Computed values

DFT-HSE06 predicts that orthorhombic LaY2TaO7 (lanthanum yttrium tantalum oxide) [Cmcm] has a calculated least direct gap of 5.58 eV and a calculated band gap with spin-orbit coupling of 5.24 eV.